* BaRh2 (space group Fd-3m): GGA-PBE mean atomic volume 20.6 Å^3/atom
* PbCl2F2 (space group I4/mmm): G0W0 from r²SCAN one-shot GW band gap 4.09 eV
* CsGePtRb (space group R3m): r²SCAN+rVV10 heat of formation -0.24 eV/atom
* Ba2AlNbO6 (barium aluminum niobate) (space group Fm-3m): r²SCAN net spin moment 0.00 Bohr magnetons per atom
* CuNi4Y (space group P63/mmc): r²SCAN heat of formation -0.27 eV/atom
* ordered Na0.5Li0.5PtAl (space group P-3m1): r²SCAN+rVV10 net spin moment 0.00 Bohr magnetons per atom
* CuBSeS (space group Pna21): r²SCAN theoretical density 4.96 g/cc, formation energy with respect to competing phases 33 meV per atom, cohesive energy 4.20 eV/atom
* Mg4P6N12S (space group I-43m): HSE calculated min. direct gap 6.44 eV
* HPbSc3 (space group Pm-3m): r²SCAN+rVV10 mean atomic volume 18.5 Å^3/atom
* H6Li4Os (space group R-3c): r²SCAN heat of formation -0.47 eV/atom
* BiF5Pb (space group Pm): r²SCAN theoretical density 7.56 g/cc, formation energy with respect to competing phases 51 meV per atom, cohesive energy 3.91 eV/atom
* Ni6SnTa (space group Pmm2): r²SCAN mean atomic volume 12.2 Å^3/atom